Calculated properties

cubic AlAs (aluminum arsenide) (space group F-43m), non-dissociated screw dislocation, Burgers vector 1/2⟨110⟩, line along ⟨110⟩, core structure: shuffle set, in the middle of a six-membered ring, dipole array with cores 20 Å apart | r²SCAN (remark: not checked against measurements) | minimum Al-As bond length in the core: 2.39 angstrom | max. Al-As bond length (dislocation core): 2.67 angstrom